Computed values

bare W(110), C atom (bonded to 3 H and Si; one of 3 alike) of intact adsorbed SiMe3(NMe2), coverage 0.88 per nm²
functional: r2SCAN on r2SCAN+rVV10 geometries
Bader charge of C (ground state): -0.66 e

distorted, bare (100) slab of cubic TaN, C atom (bonded to 2 H, O and C) of intact adsorbed EtOH, areal coverage of 0.65 per square nanometer
functional: r2SCAN on r2SCAN+rVV10 geometries
remark: the thin slab distorts; the surface is metastable, as it has a lower form
Bader charge of C (ground state): 0.58 e

hydroxylated α-cristobalite SiO$_2$(101) (single silanols, 4.9 OH/nm²), C atom (in C7H11Ru; bonded to 2 H, C and Ru; one of 2 alike) of the adsorbed product of the step O-H* + Ru(EtCp)(dmpd) → O-Ru(dmpd)* + EtCpH (dmpd = 2,4-dimethylpentadienyl), areal coverage of 0.61 per square nanometer
functional: r2SCAN on r2SCAN+rVV10 geometries
remark: the product may have lower forms
Bader charge of C (ground state): -0.08 e
Bader charge of C (with the core hole, counting its charge): -1.17 e
adsorbate's gain of Bader electrons with the core hole (which overstates the charge transfer): 0.16
range of the initial-state C 1s shifts over the like atoms (highest less lowest): 0.19 eV

adsorbate-free Si(100) with buckled Si-Si dimers in a p(2×2) arrangement, C atom (bonded to H, 2 C and Mg; one of 4 alike) of intact adsorbed MgCp2, areal coverage of 0.85 per square nanometer
functional: r2SCAN on r2SCAN+rVV10 geometries
remark: partly dissociated, with a bond stretched by over 18%
Bader charge of C (ground state): -0.10 e

pristine molybdenum (110) substrate, C atom (bonded to H, O and C, and to 2 Mo of the surface) of intact adsorbed MeCHO, areal coverage of 0.89 per square nanometer
functional: r2SCAN on r2SCAN+rVV10 geometries
Bader charge of C (ground state): 0.06 e
Bader charge of C (with the core hole, counting its charge): -0.68 e
adsorbate's gain of Bader electrons with the core hole (which overstates the charge transfer): 0.71

0.25 ML O(hcp)/Ru(0001)-(2×2), C atom (bonded to 2 H, and to 3 Ru of the surface) of intact adsorbed CH2, areal coverage of 0.99 per square nanometer
functional: r2SCAN on r2SCAN+rVV10 geometries
Bader charge of C (ground state): -0.44 e
Bader charge of C (with the core hole, counting its charge): -1.04 e
adsorbate's gain of Bader electrons with the core hole (which overstates the charge transfer): 1.02

bare RuAl(110) surface, C atom (bonded to 2 H, N and C; one of 2 alike) of intact adsorbed HNEt2, areal coverage of 1.00 per square nanometer
functional: r2SCAN on r2SCAN+rVV10 geometries
Bader charge of C (ground state): 0.32 e

bare NiAl(110) surface, C atom (in C3NiO3; bonded to O and Ni, and to Ni of the surface; one of 2 alike) of reacted Ni(CO)4 (split into C3NiO3 (on Al and Ni) and CO (on Ni)), areal coverage of 1.08 per square nanometer
functional: r2SCAN on r2SCAN+rVV10 geometries
remark: other products may be lower
Bader charge of C (ground state): 0.79 e
Bader charge of C (with the core hole, counting its charge): 0.06 e
adsorbate's gain of Bader electrons with the core hole (which overstates the charge transfer): 1.07

hydroxylated monoclinic HfO$_2$(-111) surface (2.3 terminal OH/nm², 2.3 bridging OH/nm²), C atom (in C4H11HfN2; bonded to 2 H, N and Hf) of the adsorbed product of the step O-Hf(NMe2)3* → O-Hf(NMe2)(NMeCH2)* + HNMe2 (earlier: Hf(NMe2)4 binds at O-H and loses NMe2 as HNMe2), areal coverage of 0.76 per square nanometer
functional: r2SCAN on r2SCAN+rVV10 geometries
remark: the product may have lower forms
Bader charge of C (ground state): -0.16 e
Bader charge of C (with the core hole, counting its charge): -0.88 e
adsorbate's gain of Bader electrons with the core hole (which overstates the charge transfer): 0.24

hydroxylated α-Al2O3(0001), with 15.3 bridging OH per nm², C atom (bonded to 3 H and C; one of 3 alike) of intact adsorbed InEt3, coverage 0.73 per nm²
functional: r2SCAN on r2SCAN+rVV10 geometries
Bader charge of C (ground state): 0.03 e
Bader charge of C (with the core hole, counting its charge): -1.07 e
adsorbate's gain of Bader electrons with the core hole (which overstates the charge transfer): 0.08
range of the initial-state C 1s shifts over the like atoms (highest less lowest): 0.11 eV

bare β-Si3N4(0001), C atom (bonded to 3 H and C; C-C 1.52 Å) of intact adsorbed acetylacetone (enol), coverage 0.67 per nm²
functional: r2SCAN on r2SCAN+rVV10 geometries
remark: the surface is metastable, as it has a lower form; at best metastable, as a reacted form is lower
Bader charge of C (ground state): 0.00 e
Bader charge of C (with the core hole, counting its charge): -1.11 e
adsorbate's gain of Bader electrons with the core hole (which overstates the charge transfer): 0.26

gaseous tetramethylethylenediamine (tmeda), C atom (bonded to 2 H, N and C; one of 2 alike), molecule in isolation
functional: r2SCAN on r2SCAN+rVV10 geometries
Bader charge of C (ground state): 0.39 e
Bader charge of C (with the core hole, counting its charge): -0.71 e

gaseous tert-butanethiol (tBuSH), C atom (bonded to 3 H and C; one of 3 alike), molecule in isolation
functional: r2SCAN on r2SCAN+rVV10 geometries
Bader charge of C (ground state): 0.04 e
Bader charge of C (with the core hole, counting its charge): -1.08 e
range of the initial-state C 1s shifts over the like atoms (highest less lowest): 0.06 eV

pristine surface of amorphous InGaZnO$_4$, C atom (bonded to 3 H and In; C-In 2.18 Å) of intact adsorbed (3-dimethylaminopropyl)dimethylindium, areal coverage of 0.86 per square nanometer
functional: r2SCAN on r2SCAN+rVV10 geometries
remark: one small patch, and a learned potential made the glass; partly dissociated, with a bond stretched by over 18%; at best metastable, as a reacted form is lower
Bader charge of C (ground state): -0.36 e
Bader charge of C (with the core hole, counting its charge): -1.21 e
adsorbate's gain of Bader electrons with the core hole (which overstates the charge transfer): 0.13

pristine rhodium (111) substrate, C atom (in C2H5; bonded to 3 H and C) of reacted ZnEt2 (split into C2H5Zn (on Rh) and C2H5 (on Rh)), areal coverage of 1.01 per square nanometer
functional: r2SCAN on r2SCAN+rVV10 geometries
remark: other products may be lower
Bader charge of C (ground state): -0.03 e
Bader charge of C (with the core hole, counting its charge): -1.11 e
adsorbate's gain of Bader electrons with the core hole (which overstates the charge transfer): 0.55

CoSi$_2$(111) (bare, Si-Co-Si termination), C atom (bonded to 3 H and C; C-C 1.54 Å) of intact adsorbed AlEt3, areal coverage of 0.91 per square nanometer
functional: r2SCAN on r2SCAN+rVV10 geometries
remark: at best metastable, as a reacted form is lower
Bader charge of C (ground state): -0.06 e
Bader charge of C (with the core hole, counting its charge): -1.12 e
adsorbate's gain of Bader electrons with the core hole (which overstates the charge transfer): 0.46